F-covered SiO2(0001) (α-quartz, 9.7 F/nm²), etch step (*O)SiF3 + CH3F(g) → *OCH3 + SiF4(g) (CH3F breaking the last Si-O back bond; once the site has reacted with 1 HF), supercell cross-section 1.44 nm² by r²SCAN+rVV10 (remark: not checked against measurements) => adsorption energy before reaction (negative if bound) -0.29 eV
(0001) surface of β-Si3N4 covered with NH2 (6.0 nm⁻²) and NH (6.0 nm⁻²), reaction N-Si(SiCl3)Cl2* + NH2 → N-Si(SiCl3)Cl(NH2)* + Cl (ligand's substitution by a radical; following N-H* + Si2Cl6 → N-Si(SiCl3)Cl2* + HCl; the grafted Si is bonded to one NH of the surface; SiCl3 = trichlorosilyl), slab area 1.50 nm² per cell by r²SCAN+rVV10 (remark: not checked against measurements; a state is metallic, and so sensitive to the k-mesh; the surface has already gained unpaired spins) => adsorption energy before reaction (negative if bound) -1.34 eV
hydroxylated α-Al2O3(0001), with 15.3 bridging OH per nm², reaction O-H* + Ta(OEt)5 → O-Ta(OEt)4* + EtOH (first ligand exchange), 1.37 nm² cell by RPBE//r²SCAN+rVV10 (remark: not checked against measurements) => adsorption energy before reaction (negative if bound) 0.59 eV, reaction energy (from the separated reactants to the separated products) 0.91 eV, reaction energy (from the separated reactants to the separated products, at the best site found) 0.70 eV, reaction energy (from the separated reactants to the adsorbed products, before desorption) 0.63 eV, desorption energy of the gaseous product 0.28 eV
2×2-reconstructed InN(0001) surface with N adatoms and H coverage, reaction CH3(g) + H* → CH4(g) (abstraction by a radical) at a surface N adatom, periodic surface cell, 1.30 nm² by r²SCAN+rVV10 (remark: not checked against measurements; an electron probably moves on adsorption; the surface has already gained unpaired spins) => adsorption energy before reaction (negative if bound) -0.85 eV
bare monoclinic HfO2(001), etch step Cl2(g) → Cl (on 1 Hf and 1 O) + Cl (on 2 Hf), with the surface's Hf-O formed, and Hf-O parted (Cl2 breaking its Cl-Cl bond), 1.06 nm² cell by r²SCAN+rVV10 (remark: not checked against measurements; the surface is metastable, as it has a lower form) => adsorption energy before reaction (negative if bound) -0.81 eV, reaction energy (from the separated reactants to the product) -1.99 eV
Si(100)-(2×1), with one NH2 and one H on each dimer, and every NH2 on the same side of the row, etch step (*Si)2(*SiH)Si(NH2) + HBr(g) → (*Si)2(*SiH)SiBr + NH3(g) (HBr replacing NH2), 1.18 nm² cell by HSE06-D3(BJ)//r²SCAN+rVV10 with a ωB97M-V cluster correction (remark: not checked against measurements; a proton is already shared or passed in the adsorbed state) => adsorption energy before reaction (negative if bound) -1.02 eV
CdF2(111), ligand transfer F* + AlCl(CH3)2 → Cl* + AlF(CH3)2, which hands Cl to a top Cd atom (originally bonded to 7 F), 1.50 nm² cell by RPBE//r²SCAN+rVV10 (remark: not checked against measurements) => adsorption energy before reaction (negative if bound) -0.74 eV, reaction energy (from the separated reactants to the separated products) -0.74 eV
H-terminated AlN(0001), reaction AlCH3(g) + H* → AlH(CH3)* (insertion in a surface bond) at a surface Al atom, H on 3 of every 4 surface atoms, 1.00 nm² slab cell by HSE06-D3(BJ)//r²SCAN+rVV10 (remark: not checked against measurements) => adsorption energy before reaction (negative if bound) -3.39 eV, reaction energy (from the separated reactants to the product) -3.09 eV